Simulation summary

formula, case, method, remark, result
reaction Hf(N(CH3)2)(NH2)* → Hf(N(CH3)2)(NH)* + H* on Hf/N-terminated HfN(100), -, rev-vdW-DF2, "the program warned about an electronic state; the barrier may be too low, as DFT didn't follow the whole path", "N-H separation at the saddle point for the dissociating bond 1.43 Å; abs(ν_imag) at the TS, rigid slab 1320 cm-1; total net Bader charge of the adsorbed species in the TS geometry -0.43 e; ΔZPE‡ (forward) -0.15 eV"
NH* dissociation to H* and N* on the Mo(110) surface, -, rev-vdW-DF2, -, "N-H separation at the saddle point for the dissociating bond 1.30 Å; abs(ν_imag) at the TS, rigid slab 1258 cm-1; total net Bader charge of the adsorbed species in the TS geometry -1.14 e; ΔZPE‡ (forward) -0.19 eV"
reaction Ta(N(CH3)2)2(NH2)* → Ta(HN(CH3)2)(N(CH3)2)(NH)* on N-terminated ε-TaN(10-11), -, rev-vdW-DF2, -, "N-H separation at the saddle point for the dissociating bond 1.26 Å; N–H distance in the transition state, forming bond 1.38 Å; abs(ν_imag) at the TS, rigid slab 1181 cm-1; total net Bader charge of the adsorbed species in the TS geometry 0.05 e; ΔZPE‡ (forward) -0.13 eV"
reaction Mo((CH3)3CN)2(N(CH3)2)2(NH2)* → Mo((CH3)3CN)2(N(CH3)2)2(NH)* + H* on Mo/N-terminated β-Mo2N(001), -, rev-vdW-DF2, -, "N-H separation at the saddle point for the dissociating bond 1.45 Å; abs(ν_imag) at the TS, rigid slab 1365 cm-1; total net Bader charge of the adsorbed species in the TS geometry -1.31 e; ΔZPE‡ (forward) -0.15 eV"
surface reaction CHNH_ads → HCN_ads + H_ads on single-crystal Ru(10-11), -, rev-vdW-DF2, -, "N-H separation at the saddle point for the dissociating bond 1.49 Å; abs(ν_imag) at the TS, rigid slab 1162 cm-1; total net Bader charge of the adsorbed species in the TS geometry -0.69 e; ΔZPE‡ (forward) -0.20 eV"
surface reaction NH2NH_ads → NH2N_ads + H_ads on single-crystal Ir(111), -, rev-vdW-DF2, -, "N-H separation at the saddle point for the dissociating bond 1.46 Å; abs(ν_imag) at the TS, rigid slab 1175 cm-1; total net Bader charge of the adsorbed species in the TS geometry -0.18 e; ΔZPE‡ (forward) -0.19 eV"
Ti(NH2)Cl2* → Ti(NH)Cl2* + H* on N/Ti-terminated TiN(100), -, rev-vdW-DF2, -, "N-H separation at the saddle point for the dissociating bond 1.40 Å; abs(ν_imag) at the TS, rigid slab 1245 cm-1; total net Bader charge of the adsorbed species in the TS geometry -0.22 e; ΔZPE‡ (forward) -0.16 eV"
surface reaction NHN_ads → N2_ads + H_ads on single-crystal Rh(211), -, rev-vdW-DF2, "the barrier may be far too high, as the path may not begin at the reactant's lowest pose", "N-H separation at the saddle point for the dissociating bond 1.21 Å; abs(ν_imag) at the TS, rigid slab 656 cm-1; total net Bader charge of the adsorbed species in the TS geometry -0.39 e; ΔZPE‡ (forward) -0.21 eV"
CHNH* → HCN* + H* on Si/Ti-terminated Ti5Si3(0001), -, rev-vdW-DF2, the program warned about an electronic state, "N-H separation at the saddle point for the dissociating bond 1.26 Å; abs(ν_imag) at the TS, rigid slab 1082 cm-1; total net Bader charge of the adsorbed species in the TS geometry -1.68 e; ΔZPE‡ (forward) -0.17 eV"
surface decomposition of CH3NH2* to CH3NH* + H* on the Si termination of tetragonal-phase WSi2(112), -, rev-vdW-DF2, -, "N-H separation at the saddle point for the dissociating bond 1.50 Å; abs(ν_imag) at the TS, rigid slab 1147 cm-1; total net Bader charge of the adsorbed species in the TS geometry -0.59 e; ΔZPE‡ (forward) -0.22 eV"
reaction CNH* → CN* + H* on Al/Ni-terminated NiAl(110) precovered with 6.4 CN per nm², supercell area of 0.94 nm², rev-vdW-DF2, "the layer rearranges into a higher form than its reference, and a lower one may exist", "N-H separation at the saddle point for the dissociating bond 1.44 Å; abs(ν_imag) at the TS, rigid slab 1120 cm-1; total net Bader charge of the adsorbed species in the TS geometry -0.68 e; ΔZPE‡ (forward) -0.16 eV"
"loss of one H atom from adsorbed (CH3)3CNH2 to the surface, forming (CH3)3CNH* and H*, on Si-terminated Mo3Si(110)", -, rev-vdW-DF2, -, "N-H separation at the saddle point for the dissociating bond 1.54 Å; abs(ν_imag) at the TS, rigid slab 1318 cm-1; total net Bader charge of the adsorbed species in the TS geometry -0.57 e; ΔZPE‡ (forward) -0.27 eV"